{"formula": "AcSiS3", "sg": "P21/c", "xc": "r²SCANh, of the electrons alone, at long wavelengths", "optical birefringence": 0.016, "refractive index": 2.264}
{"formula": "SnGa4O8", "sg": "C2/m", "xc": "r²SCANh, of the electrons alone, at long wavelengths", "optical birefringence": 0.077, "refractive index": 1.865}
{"formula": "GaMg2CuS4", "sg": "I-42m", "xc": "B3LYP, of the electrons alone, at long wavelengths", "optical birefringence": 0.066, "refractive index": 2.183}
{"formula": "Ca2Ge7O16", "sg": "P-4b2", "xc": "HSE06, of the electrons alone, at long wavelengths", "optical birefringence": 0.001, "refractive index": 1.776}
{"formula": "Zn2SiTe4", "sg": "I-42m", "xc": "HSEsol, of the electrons alone, at long wavelengths", "optical birefringence": 0.020, "refractive index": 2.790}
{"formula": "InLiP2O7", "sg": "P21", "xc": "HSE06, of the electrons alone, at long wavelengths", "optical birefringence": 0.014, "refractive index": 1.582}
{"formula": "Mo2ZrO8", "sg": "C2/c", "xc": "HSE06, of the electrons alone, at long wavelengths", "optical birefringence": 0.064, "refractive index": 2.039}
{"formula": "huntite-type YGa3B4O12", "xc": "r²SCANh, of the electrons alone, at long wavelengths", "optical birefringence": 0.076, "refractive index": 1.795}
{"formula": "CaSr2BN3", "sg": "P4/mmm", "xc": "r²SCAN, of the electrons alone, at long wavelengths", "optical birefringence": 0.451, "refractive index": 2.246}
{"formula": "Lu2CaO4", "sg": "Cmcm", "xc": "PBE0, of the electrons alone, at long wavelengths", "optical birefringence": 0.081, "refractive index": 1.921}
{"formula": "ilmenite-type MgGeO3", "sg": "R-3", "xc": "r²SCANh, of the electrons alone, at long wavelengths", "optical birefringence": 0.077, "refractive index": 1.810, "measured": "MgGeO3 (phase not stated): refractive index 1.755 (at 589 nm, middle principal value)"}
{"formula": "VSbO5", "sg": "Cc", "xc": "r²SCAN, of the electrons alone, at long wavelengths", "optical birefringence": 0.213, "refractive index": 2.102}
{"formula": "GaMg2SbN4", "sg": "Pc", "xc": "r²SCAN, of the electrons alone, at long wavelengths", "optical birefringence": 0.064, "refractive index": 2.254}
{"formula": "CdMg2TeSe2", "sg": "Cmc21", "xc": "B3LYP, of the electrons alone, at long wavelengths", "optical birefringence": 0.026, "refractive index": 2.249}
{"formula": "calcite-type MgCO3", "xc": "r²SCAN, of the electrons alone, at long wavelengths", "optical birefringence": 0.177, "refractive index": 1.632, "measured": "size of the birefringence 0.191 (magnesite, at 589 nm, uniaxial negative), refractive index 1.65 (magnesite, orientation-averaged, visible, relative to air)"}
{"formula": "MgCa2O3", "sg": "P-3m1", "xc": "r²SCAN0, of the electrons alone, at long wavelengths", "optical birefringence": 0.002, "refractive index": 1.783}
{"formula": "Ta5NaRb4O15", "sg": "Pm", "xc": "r²SCANh, of the electrons alone, at long wavelengths", "optical birefringence": 0.065, "refractive index": 2.128}
{"formula": "MoScO4", "sg": "Pbcn", "xc": "HSE06, on the structure from r²SCAN, of the electrons alone, at long wavelengths", "optical birefringence": 0.358, "refractive index": 2.517}
{"formula": "ZnMg5O6", "sg": "C2/m", "xc": "r²SCAN, of the electrons alone, at long wavelengths", "optical birefringence": 0.001, "refractive index": 1.798}
{"formula": "In3CdAsTe4", "sg": "P1", "xc": "r²SCAN, of the electrons alone, at long wavelengths", "optical birefringence": 0.030, "refractive index": 3.043}
{"formula": "DyO2H2Br", "sg": "P21/m", "xc": "r²SCANh, of the electrons alone, at long wavelengths", "optical birefringence": 0.080, "refractive index": 1.867}
{"formula": "TiZnN2", "sg": "Pna21", "xc": "r²SCAN, of the electrons alone, at long wavelengths", "optical birefringence": 0.092, "refractive index": 2.693}
{"formula": "Ag2SO3", "sg": "P21/c", "xc": "r²SCAN, of the electrons alone, at long wavelengths", "optical birefringence": 0.144, "refractive index": 2.061}
{"formula": "GaNaTeO5", "sg": "C2/c", "xc": "r²SCANh, of the electrons alone, at long wavelengths", "optical birefringence": 0.051, "refractive index": 1.786}
{"formula": "ZnGeAsP", "sg": "I212121", "xc": "r²SCANh, of the electrons alone, at long wavelengths", "optical birefringence": 0.045, "refractive index": 3.279}
{"formula": "CaVO2", "sg": "R-3m", "xc": "HSE06, on the structure from r²SCAN+U, of the electrons alone, at long wavelengths", "optical birefringence": 0.054, "refractive index": 2.108}
{"formula": "Sr2SiS4", "sg": "P21/m", "xc": "HSE06, of the electrons alone, at long wavelengths", "optical birefringence": 0.008, "refractive index": 2.062}
{"formula": "MgCu2GeSe4", "sg": "I-42m", "xc": "r²SCAN, of the electrons alone, at long wavelengths", "optical birefringence": 0.239, "refractive index": 3.085}
{"formula": "InCu2BS4", "sg": "I-4", "xc": "B3LYP, of the electrons alone, at long wavelengths", "optical birefringence": 0.015, "refractive index": 2.574}
{"formula": "K2CuAs", "sg": "Cmcm", "xc": "HSEsol, of the electrons alone, at long wavelengths", "optical birefringence": 0.403, "refractive index": 2.368}
{"formula": "Cd3MnTe4", "sg": "Pmm2", "xc": "PBEsol+U, on the structure from r²SCAN, of the electrons alone, at long wavelengths", "optical birefringence": 0.016, "refractive index": 2.874}
{"formula": "ilmenite-type LiAsO3", "xc": "HSE06, of the electrons alone, at long wavelengths", "optical birefringence": 0.188, "refractive index": 1.786}